DFT results

At the DFT (r2SCAN) level, Co6Ni4Pd3Cu11 (I4/mmm) shows a bulk modulus B0 of 187 GPa.

At the r2SCAN+rVV10 level, Ge3SiTe5 (P-3) shows a calculated E_gap of 0.00 eV.

At the DFT (r2SCAN) level, Mn2PdZn3 (P4/mmm) shows a magnetization M of 0.00 Bohr magnetons per atom.

At the r2SCAN+U level, TaWO5 (C2/c) shows a shear modulus of 106 GPa and a Young's modulus (Y) of 275 GPa.

According to HSEsol, Cs4Ag2VPS8 (P1) has a calculated E_gap of 2.32 eV.

At the DFT (r2SCAN) level, Mn2NbAl (Fm-3m) shows a formation enthalpy of -0.23 eV/atom.

According to DFT (r2SCAN), Ga5Ge2Bi (R-3m) has a formation enthalpy of 0.16 eV/atom.

At the DFT (r2SCAN) level, the calcium carbonate (311) surface (C222_1) shows an E_surf of 0.05 J m-2. As measured, CaCO3 (R-3c) has a surface energy of 0.23 J/m² (experimental).